Calculated properties

Zn$_{2}$Sn$_{3}$O$_{8}$ in P6$_{3}$mc, neutral Sn vacancy, 26-atom cell
functional: PBEsol
net spin magnetization integrated over the cell: 4 Bohr magnetons
largest local spin magnetic moment μ$_{spin}$: 0.640 Bohr magnetons

Ga$_{2}$Al$_{2}$SnO$_{8}$ in C2/m, neutral Ga vacancy, 39-atom cell
functional: r2SCAN+D3(BJ)-ATM
net spin magnetization integrated over the cell: 3 Bohr magnetons
largest local spin magnetic moment μ$_{spin}$: 0.809 Bohr magnetons

ordered GaSb$_{0.25}$As$_{0.75}$ in P$\bar{4}$3m, neutral Ga on the As site, 32-atom cell
functional: HSE06
net spin magnetization integrated over the cell: 0.000 Bohr magnetons
largest local spin magnetic moment μ$_{spin}$: 0.000 Bohr magnetons

ordered WS$_{1.25}$Se$_{0.75}$ in P3m1, vanadium-for-W substitution (site 2 of 4), 1 in 12
functional: PBE+D3(BJ)
remark: doubtful
net spin magnetization integrated over the cell: 0.161 Bohr magnetons
largest local spin magnetic moment μ$_{spin}$: 0.053 Bohr magnetons

TiNbCo$_{4}$ in F$\bar{4}$3m, W-for-Nb substitution, 1 in 4
functional: LAK
remark: doubtful
net spin magnetization integrated over the cell: 29.65 Bohr magnetons

Zn$_{3}$SO$_{6}$ in R3, Cu-for-Zn substitution (site 3 of 3), 1 in 12
functional: PBEsol
net spin magnetization integrated over the cell: 0.998 Bohr magnetons
largest local spin magnetic moment μ$_{spin}$: 0.547 Bohr magnetons

ordered Mg$_{0.5}$Zn$_{0.5}$O in R3m, P-for-O substitution (next to 3 Mg and 1 Zn), under +3% of biaxial strain in the (0001) plane ({111} on the underlying cubic axes), 1 in 14
functional: PBE
net spin magnetization integrated over the cell: 1 Bohr magnetons
largest local spin magnetic moment μ$_{spin}$: 0.302 Bohr magnetons

beta-Si$_{3}$N$_{4}$, neutral N vacancy (site 2 of 2), 28-atom cell
functional: RPBE
remark: doubtful
net spin magnetization integrated over the cell: 0.444 Bohr magnetons
largest local spin magnetic moment μ$_{spin}$: 0.127 Bohr magnetons

ordered Mg$_{0.5}$Zn$_{0.5}$Se in P3m1, Br-for-Se substitution (next to 1 Mg and 3 Zn), under -0.8% of biaxial strain in the (0001) plane, 1 in 18
functional: RPBE
remark: doubtful
net spin magnetization integrated over the cell: 0.126 Bohr magnetons
largest local spin magnetic moment μ$_{spin}$: 0.007 Bohr magnetons

ordered Sn$_{0.5}$Si$_{0.5}$O$_{2}$ in P2$_{1}$, N-for-O substitution (site 7 of 8), 1 in 16
functional: PBEsol
net spin magnetization integrated over the cell: 1 Bohr magnetons
largest local spin magnetic moment μ$_{spin}$: 0.292 Bohr magnetons

LaSc$_{2}$RuO$_{6}$ in R3, Zr-for-Sc substitution (site 2 of 2), 25% Zr
functional: PBE
net spin magnetization integrated over the cell: 1 Bohr magnetons
largest local spin magnetic moment μ$_{spin}$: 0.585 Bohr magnetons

AuCrO$_{2}$ in R$\bar{3}$m, neutral O vacancy, 28-atom cell
functional: PBE
net spin magnetization integrated over the cell: 21 Bohr magnetons
largest local spin magnetic moment μ$_{spin}$: 2.852 Bohr magnetons

BeZn2S3 in P3m1, In substituting for Zn (site 2 of 2), 25% In
functional: r2SCAN
remark: doubtful: the moment doesn't fit the electron count, so bands are partly filled on this k-mesh
net spin magnetization integrated over the cell: 0.819 Bohr magnetons
largest local spin magnetic moment μ$_{spin}$: 0.191 Bohr magnetons

Ti$_{3}$VSi$_{4}$ in Pmmm, Mn-for-Ti substitution (site 2 of 3), 16.7% Mn
functional: optB88-vdW
remark: doubtful
net spin magnetization integrated over the cell: 1.452 Bohr magnetons

cubic Li$_{3}$Sb, neutral Sb vacancy, 32-atom cell
functional: LDA
remark: doubtful: the moment doesn't fit the electron count, so bands are partly filled on this k-mesh
net spin magnetization integrated over the cell: 0.776 Bohr magnetons
largest local spin magnetic moment μ$_{spin}$: 0.018 Bohr magnetons

Sr$_{2}$MgB$_{2}$S$_{6}$ in C2/m, P-for-S substitution (3-fold site), 1 in 18
functional: PBE
net spin magnetization integrated over the cell: 1 Bohr magnetons
largest local spin magnetic moment μ$_{spin}$: 0.763 Bohr magnetons

GaTe, neutral Te on the Ga site (site 2 of 3) in a sheet, 36-atom cell
functional: PBEsol
net spin magnetization integrated over the cell: 1 Bohr magnetons
largest local spin magnetic moment μ$_{spin}$: 0.161 Bohr magnetons

zinc-blende ZnS in F-43m, neutral H interstitial, 32-atom cell
functional: vdW-DF-cx
net spin magnetization integrated over the cell: 0.926 Bohr magnetons
largest local spin magnetic moment μ$_{spin}$: 0.318 Bohr magnetons

ordered In$_{1.5}$Al$_{0.5}$O$_{3}$ in R3, Pb-for-Al substitution, 1 in 4
functional: PBE
remark: doubtful
net spin magnetization integrated over the cell: 0.480 Bohr magnetons
largest local spin magnetic moment μ$_{spin}$: 0.103 Bohr magnetons

ordered AlSe$_{0.5}$S$_{0.5}$, As-for-Se substitution in a sheet, 1 in 9
functional: LDA
remark: doubtful
net spin magnetization integrated over the cell: 1 Bohr magnetons

ordered AlP$_{0.5}$As$_{0.5}$ in R3m, Ge-for-Al substitution (next to 1 As and 3 P), 1 in 14
functional: PBEsol
remark: doubtful
net spin magnetization integrated over the cell: 0.001 Bohr magnetons
largest local spin magnetic moment μ$_{spin}$: 0.000 Bohr magnetons

ordered KCl$_{0.8}$I$_{0.2}$ in C2/m, neutral K interstitial, 30-atom cell
functional: LDA
remark: doubtful: the moment doesn't fit the electron count, so bands are partly filled on this k-mesh
net spin magnetization integrated over the cell: 0.554 Bohr magnetons
largest local spin magnetic moment μ$_{spin}$: 0.085 Bohr magnetons

Sc$_{2}$AlN$_{3}$ in P$\bar{3}$m1, neutral Sc vacancy (site 1 of 3), 48-atom cell
functional: r2SCAN
remark: doubtful: the moment doesn't fit the electron count, so bands are partly filled on this k-mesh
net spin magnetization integrated over the cell: 2.007 Bohr magnetons
largest local spin magnetic moment μ$_{spin}$: 0.201 Bohr magnetons

ordered Hf$_{0.25}$Zr$_{0.5}$Ti$_{0.25}$O$_{2}$ in I$\bar{4}$, Sb-for-Ti substitution, 1 in 4
functional: r2SCAN
net spin magnetization integrated over the cell: 0.999 Bohr magnetons
largest local spin magnetic moment μ$_{spin}$: 0.253 Bohr magnetons

NaBiTi2O6 in R3, Sb substituting for Ti (3-fold site), 1 in 8
functional: r2SCAN
net spin magnetization integrated over the cell: 1 Bohr magnetons
largest local spin magnetic moment μ$_{spin}$: 0.173 Bohr magnetons

WO3 in Pm-3m, neutral O vacancy, 32-atom cell
functional: PBE
remark: doubtful: the moment doesn't fit the electron count, so bands are partly filled on this k-mesh
net spin magnetization integrated over the cell: 0.667 Bohr magnetons
largest local spin magnetic moment μ$_{spin}$: 0.061 Bohr magnetons

cobalt blue (CoAl$_{2}$O$_{4}$), neutral Co vacancy, 28-atom cell
functional: PBEsol
net spin magnetization integrated over the cell: 3.004 Bohr magnetons
largest local spin magnetic moment μ$_{spin}$: 2.799 Bohr magnetons

sillimanite (Al$_{2}$SiO$_{5}$), neutral Al vacancy (4-fold site), 32-atom cell
functional: PBEsol
net spin magnetization integrated over the cell: 2.999 Bohr magnetons
largest local spin magnetic moment μ$_{spin}$: 0.639 Bohr magnetons

Al$_{4}$As$_{3}$Bi in P3m1, neutral As vacancy (site 1 of 3), 32-atom cell
functional: PBE
remark: doubtful
net spin magnetization integrated over the cell: 0.000 Bohr magnetons
largest local spin magnetic moment μ$_{spin}$: 0.000 Bohr magnetons

Ni$_{2}$SiO$_{4}$ spinel, Bi-for-Si substitution, 1 in 4
functional: vdW-DF-cx
remark: doubtful: the moment doesn't fit the electron count, so bands are partly filled on this k-mesh
net spin magnetization integrated over the cell: 15.48 Bohr magnetons
largest local spin magnetic moment μ$_{spin}$: 1.516 Bohr magnetons

LiInO2 in I41/amd, Ni substituting for Li, under +1.2% of biaxial strain in the (001) plane, 10% Ni
functional: PBEsol
remark: doubtful: the moment doesn't fit the electron count, so bands are partly filled on this k-mesh
net spin magnetization integrated over the cell: 1.322 Bohr magnetons
largest local spin magnetic moment μ$_{spin}$: 1.231 Bohr magnetons

LiGaS$_{2}$ in I$\bar{4}$2d, As-for-S substitution, 1 in 16
functional: PBE+D3(BJ)
net spin magnetization integrated over the cell: 0.998 Bohr magnetons
largest local spin magnetic moment μ$_{spin}$: 0.355 Bohr magnetons